DFT results

r2SCAN meta-GGA run on Y₃LuB₄ in #8, ε_biax = -1.6% in the (001) plane finished: longest distance from Y to its first shell of neighbours = 2.701 Å, strain normal to the (001) plane = 0.904 %